[HSE] aluminum nitride (AlN), rhenium replacing aluminum (Re_Al), net magnetization 2 μB (q = +2), 1 μB (q = +1) (remark: from an extrapolated curve; such barriers missed their lab check, and real ones can be far lower): classical activation energy for electron capture at charge +2, from the CC diagram = 2.32 eV
[DD-r²SCAN] HfZrO4 in Pc, N on O's site next to Y on Zr's site, an ordered alloy, in its lowest form at each charge (remark: not checked against measurements): relaxation volume in charge state +2 with the Fermi level at the valence band maximum = 11.4 Å3, relaxation volume in charge state +2 with the Fermi level at the conduction band minimum = 15.7 Å3, linear strain dependence of the formation energy under in-plane biaxial tension on (001), defect charge +2, Fermi level pinned at the valence band edge = -246 meV/%, ∂E_form/∂ε for [100] uniaxial loading with free lateral relaxation, tensile strain positive, charge +2, Fermi energy at the VBM = -45 meV/%
[HSE06 ΔSCF on r²SCAN+rVV10 geometries] pristine monoclinic HfO2(001), surface O atom (bonded to 2 Hf, and to Al of the adsorbate; 0.1 Å above the adsorbate-free surface's top heavy atom) beside reacted AlCl3 (split into AlCl2 (on Hf and O) and Cl (on Hf)), adsorbed at an areal density of 0.95/nm² (remark: its lab check passed, but had no case like this; the surface is metastable, as it has a lower form; other products may be lower): E_B(O 1s) (adsorbate-free surface E_vac = 0, calibrated to one experimental line) = 536.19 eV, O 1s CLS relative to the substrate component = 0.14 eV
[TASK on r²SCAN geometries] BP (F-43m) with Ge on 3.12% of the P sites (1.3×10²¹ cm⁻³), periodic array of neutral dopants, at the undoped r2SCAN lattice, no spin-orbit coupling (remark: not checked against measurements): M_rms·V_cell for dopant scattering of holes (q = 0.69 Å⁻¹, states 0.43 eV from E_v) = 76 eV Å³
[RPBE] interstitial N at the metastable form of the coincidence interface of NiAl(110) with N-terminated wurtzite AlN(000-1), area per solute 0.93 nm², supercell with 8:11 surface cells, rotation angle 12.4°, in-plane strains in AlN of 3.7% and -2.7% (remark: the same calculation in r2SCAN missed its lab check; an idealized interface, with no sites tried inside the AlN; the clean interface may be only metastable; may depend strongly on the coverage; the conductor would break within itself first; the fracture surfaces are metastable): free-surface minus interface segregation energy per solute atom (Rice-Wang, negative = embrittling), with the solute on the NiAl fracture surface = -0.42 eV
[HSE] ceria (CeO2) in Fm-3m, #225, cadmium replacing cerium (Cd_Ce) (remark: r2SCAN misplaces the host's 4f levels; the host's gap may be too narrow): (+/0) thermodynamic transition level above the valence band edge = 1.20 eV, (+/0) thermodynamic transition level below the conduction band edge = 2.42 eV, (0/2-) thermodynamic transition level above the valence band edge = 1.45 eV, (0/2-) thermodynamic transition level below the conduction band edge = 2.18 eV
[GGA-PBEsol] tungsten carbide (WC) in P-6m2, #187, WC-type, uniaxial strain perpendicular to (10-10), lateral lattice parameters fixed: true stress in tension at 18% strain = 74.6 GPa, true stress in tension at 21% strain = 76.7 GPa, true stress in tension at 24% strain = 75.9 GPa, true stress in tension at 27% strain = 71.9 GPa
[rev-vdW-DF2] reaction Rh(hfac)(CO)2* → Rh(CO)2* + hfac* on Rh(211) precovered with 11.2 B per nm², 1.78 nm² cell, hfac: hexafluoroacetylacetonate (remark: this method missed its lab check on clean surfaces' barriers; the surface itself rearranges; DFT didn't follow the whole path): activation barrier relative to the adsorbed reactant = 0.79 eV, E_TS relative to the gas-phase reactant = -2.48 eV
[optB88-vdW//rev-vdW-DF2] cyclo[CCCH2CHCCHCH2CH]* → cyclo[CCCHCH2CHCCHCH]* + H* on Pt(111) (remark: the same calculation in rev-vdW-DF2 missed its lab check): activation barrier relative to the adsorbed reactant = 1.07 eV
[ωB97M-V//ωB97X-D3(BJ)] gaseous Sb(OH)(OiPr), name: hydroxo(isopropoxo)antimony (remark: not checked against measurements): IP_ad = 7.01 eV
[r²SCAN] NbAl3 in I4/mmm, Co migration by the vacancy mechanism, on Al's site, paired with a vacancy of Al, rich limits set by the pure elements or spontaneous vacancies, ignoring other compounds (remark: this method missed its lab check; diffusion in real samples may be far faster): Nb-rich activation energy for diffusion via equilibrium vacancies = 3.18 eV, Al-rich activation energy for diffusion via equilibrium vacancies = 3.82 eV
[PW6B95-D3(BJ)//ωB97X-D3(BJ)] gas-phase abstraction Cu(hfac)(vtms) + OH → Cu(Si(CH2)(CH3)2(CHCH2))(hfac) + H2O, hfac: hexafluoroacetylacetonate, vtms: vinyltrimethylsilane, SiC5H12 (remark: the same calculation in ωB97M-V missed its lab check on activation energies): enthalpic barrier at 298 K from infinitely separated reactants along the doublet reaction path = -37.0 kJ mol⁻¹